First-principles data

CsLi₂CeCl₆ (R3̄) by PBEsol => formation energy -2.06 eV per atom